Simulation summary

We ran DFT (r2SCAN) on ScTa11Nb20C16 (scandium tantalum niobium carbide) (#156) and found that its cell parameter a is 6.255 angstrom and its c-axis lattice parameter is 19.92 angstrom. We ran DFT (PBEsol) on the Ga3PSb2 (11-20) surface (#156) (8.3 Å slab) and found that its electron affinity χ is 4.05 eV. We ran rVV10 on Ta3C2N (#40) (remark: doubtful: it includes the strain energy of another functional's geometry) and found that its energy relative to the composition-weighted average of TaN and TaC in their P-62m forms is -40.42 meV/atom. We ran PET-MAD-S 1.6 (machine-learned potential) on ordered In0.2Ga0.6Al0.2P (#44) and found that its formation energy from the elements is -0.52 eV/atom.